First-principles data

Task: estimate the PBE0-D3(BJ)/SMD//B3LYP-D4 result for low-k OSG hydrolysis in water with NH3 assisting (cluster Si(CH3)3-OSiH3, Si-O bond broken) (3 further explicit waters, etchant at 1 mol/L, direct path with no adduct) (remark: this method missed its lab check; the change with temperature is unreliable).
Answer: log10 of the Eyring rate per bond in s⁻¹ (80 °C, 1 mol/L of etchant) -3.0

Q: What does LAK on r2SCAN geometries give for an O atom (bonded to 1 In and 2 Ga at 1.80 to 2.09 Å) in In-Ga-O in the amorphous phase (In:Ga at. ratio 1:2) (defect-free, quenched sample 1) (remark: such values missed their lab check; a learned potential made the glass)?
A: The quadrupole coupling C_Q of ¹⁷O is 5.37 MHz.

Task: estimate the DD-PBE0 on HSE06 geometries result for Ti on Hf's site next to interstitial H in monoclinic HfO2 [P21/c] (charge 0, spin 1/2, about C1 symmetry, nucleus: Hf with 7 O at 2.05 to 2.25 Å, 3.4 Å from the atom with the most spin) (remark: hardly checked against measurements for such a metal; the isotropic part lacks core polarization).
Answer: isotropic ¹⁷⁷Hf hyperfine coupling a 4.51 MHz and axial ¹⁷⁷Hf hyperfine coupling b (A∥ = a + 2b) 0.17 MHz

Task: estimate the scalar-relativistic PBE0 result for an isolated pair of neutral Ag and Cd atoms (lowest electronic state found, classical scattering by the repulsive part of the potential, by centre-of-mass energy) (remark: not checked against measurements).
Answer: momentum-transfer cross section (at 100 eV) 5.38 Å², momentum-transfer cross section (at 300 eV) 3.44 Å², momentum-transfer cross section (at 1000 eV) 1.91 Å² and momentum-transfer cross section (at 3000 eV) 1.05 Å²